Computed values

Crystal; Symmetry; Method; Formation energy from the elements [eV/atom]
MnMgBi2O6; R3, No. 146; r2SCAN+U; -1.87